[HSE06+D3] hafnium platinum sulfide HfPtS4 (space group P-3m1), +2% biaxial strain in the (0001) plane, other dimensions held: mean NN distance = 2.467 Å, distance from platinum to the closest atom in its first coordination shell = 2.396 Å, longest Pt–neighbour distance in the first coordination sphere = 2.396 Å
[r²SCAN] V3CuN (space group Pm-3m), on the lattice of Co3CuN: mean NN distance = 2.016 Å, mean bond length between the V site and its 2 nearest neighbours = 1.862 Å
[r²SCAN] CaZn2P2 (space group P-3m1), +4.5% uniaxial strain along [11-20], other dimensions held: mean NN distance = 2.534 Å, distance from zinc to the closest atom in its first coordination shell = 2.434 Å, longest Zn–neighbour distance in the first coordination sphere = 2.514 Å
[HSE06] magnesium cadmium telluride MgCd5Te6 (space group C222), +4.5% shear strain between [010] and [001]: mean NN distance = 2.818 Å, distance from cadmium to the closest atom in its first coordination shell = 2.831 Å, longest Cd–neighbour distance in the first coordination sphere = 2.854 Å
[r²SCAN] intermetallic TiRh2In (space group Fm-3m), on the lattice of MgRh2In: mean NN distance = 2.725 Å, mean bond length between the Ti site and its 8 nearest neighbours = 2.725 Å
[PBEsol] Sn2Cd3SSe4 (space group R3m), on the lattice of Sn2Ge3SSe4: mean NN distance = 2.814 Å, mean bond length between the Cd site and its 6 nearest neighbours = 2.801 Å
[PBEsol] Tl3SbSe3 (space group R3m), on the lattice of Tl3AsSe3: mean NN distance = 2.784 Å, mean bond length between the Sb site and its 3 nearest neighbours = 2.585 Å
[HSE06] Ba4BiTe2Br (space group I4/mmm), on the lattice of Sr4BiTe2Br: mean NN distance = 3.333 Å, mean bond length between the Ba site and its 6 nearest neighbours = 3.348 Å
[HSE06] Li2MgCdBiSb (space group Pmm2), +1.8% shear strain between [001] and [100]: mean NN distance = 2.886 Å, distance from bismuth to the closest atom in its first coordination shell = 2.892 Å, longest Bi–neighbour distance in the first coordination sphere = 2.968 Å
[r²SCAN] titanium nitride Ti2N (space group P-3m1), on the lattice of Hf2N: mean NN distance = 2.169 Å, mean bond length between the Ti site and its 3 nearest neighbours = 2.169 Å
[r²SCAN] intermetallic CdCu (space group P-6m2) (remark: doubtful): mean NN distance = 2.763 Å, mean bond length between the Cd site and its 12 nearest neighbours = 2.840 Å
[r²SCAN] SnGeSi4 (space group I-4m2), -2.25% biaxial strain in the (001) plane, other dimensions held: mean NN distance = 2.380 Å, distance from tin to the closest atom in its first coordination shell = 2.521 Å, longest Sn–neighbour distance in the first coordination sphere = 2.521 Å
[HSE06] Al2PAsO8 (space group Cmmm), +2.4% shear strain between [001] and [100]: mean NN distance = 1.743 Å, distance from phosphorus to the closest atom in its first coordination shell = 1.686 Å, longest P–neighbour distance in the first coordination sphere = 1.734 Å
[r²SCAN] YAu5 (space group P6/mmm), on the lattice of YZn5: mean NN distance = 2.644 Å, mean distance between the Au site and its first-shell neighbors = 2.588 Å
[r²SCAN] SbInF6 (space group R-3): mean NN distance = 2.098 Å, mean bond length between the In site and its 6 nearest neighbours = 2.084 Å
[r²SCAN] B2 CoGa (space group Pm-3m), +2.25% shear strain between [001] and [110]: mean NN distance = 2.437 Å, distance from cobalt to the closest atom in its first coordination shell = 2.437 Å, longest Co–neighbour distance in the first coordination sphere = 2.489 Å
[r²SCAN] ordered Cu2ZnSiSe2.5S1.5 (space group P1), +6.75% shear strain between [001] and [100]: mean NN distance = 2.251 Å, distance from copper to the closest atom in its first coordination shell = 2.254 Å, longest Cu–neighbour distance in the first coordination sphere = 2.447 Å
[r²SCAN] bismuth sulfide Bi2S3 (space group P21/m), on the lattice of Bi2Se3: mean NN distance = 2.699 Å, mean distance between the S site and its first-shell neighbors = 2.903 Å
[r²SCAN] intermetallic MoNi (space group Pmma), +6.75% shear strain between [001] and [100]: mean NN distance = 2.528 Å, distance from nickel to the closest atom in its first coordination shell = 2.477 Å, longest Ni–neighbour distance in the first coordination sphere = 2.735 Å
[r²SCAN] Hf2TiN2 (space group R3m), on the lattice of Hf2ZrN2: mean NN distance = 2.227 Å, mean bond length between the Ti site and its 6 nearest neighbours = 2.291 Å
[r2SCAN+D3(BJ)] HfV2S3Se3 (space group P3m1), on the lattice of HfSn2S3Se3: mean NN distance = 2.519 Å, mean bond length between the V site and its 6 nearest neighbours = 2.517 Å
[r²SCAN] intermetallic VSn3 (space group I4/mmm): mean NN distance = 3.196 Å, cell parameter a = 4.548 Å, unit cell dimension c = 8.980 Å, mean bond length between the Sn site and its 12 nearest neighbours = 3.202 Å
[PBEsol] ordered Sn0.5Ge0.5As (space group I-42d), on the lattice of ZnGeAs2: mean NN distance = 2.393 Å, mean bond length between the Sn site and its 4 nearest neighbours = 2.547 Å
[r²SCAN] sodium oxide NaO3 (space group P21), at 20 GPa: mean NN distance = 1.537 Å, distance from oxygen to the closest atom in its first coordination shell = 1.324 Å, longest O–neighbour distance in the first coordination sphere = 1.343 Å
[r²SCAN] ordered Cd0.25Zn0.75Se (space group P3m1), on the lattice of CdZn3S4: mean NN distance = 2.363 Å, mean bond length between the Se site and its 4 nearest neighbours = 2.391 Å
[r²SCAN] VNb2CN2 (space group I4/mmm), on the lattice of TiNb2CN2: mean NN distance = 2.109 Å, mean bond length between the V site and its 6 nearest neighbours = 2.196 Å
[r²SCAN] ZnSnBi2 (space group I-42d), +1.5% uniaxial strain along [001], other dimensions held: mean NN distance = 2.792 Å, distance from zinc to the closest atom in its first coordination shell = 2.741 Å, longest Zn–neighbour distance in the first coordination sphere = 2.741 Å
[r²SCAN] RbCaAt3 (space group P63/mmc), on the lattice of CsCaAt3: mean NN distance = 3.447 Å, mean bond length between the Rb site and its 12 nearest neighbours = 4.463 Å
[r²SCAN] L21 NbCo2Al, +1.6% biaxial strain in the (001) plane, other dimensions held: mean NN distance = 2.598 Å, distance from niobium to the closest atom in its first coordination shell = 2.598 Å, longest Nb–neighbour distance in the first coordination sphere = 2.598 Å
[r²SCAN] InN (space group F-43m), +1.6% biaxial strain in the (001) plane, other dimensions held: mean NN distance = 2.190 Å, distance from nitrogen to the closest atom in its first coordination shell = 2.190 Å, longest N–neighbour distance in the first coordination sphere = 2.190 Å
[r²SCAN] copper gallium tin selenide CuGaSnSe4 (space group I-4), on the lattice of CuAlSnSe4: mean NN distance = 2.446 Å, mean bond length between the Ga site and its 4 nearest neighbours = 2.430 Å
[r²SCAN] Cs3H2F (space group Immm), +1.5% biaxial strain in the (001) plane, other dimensions held: mean NN distance = 3.095 Å, distance from cesium to the closest atom in its first coordination shell = 3.043 Å, longest Cs–neighbour distance in the first coordination sphere = 3.226 Å